* C4H10N2S4 (#14): DFT (LDA) hole effective mass (harmonic mean over directions) 1.307 m_e